First-principles data

* Mn₃CrAl₂B₄ (space group Cm, No. 8): PET-OMat-S (machine-learned potential) bulk modulus 214 GPa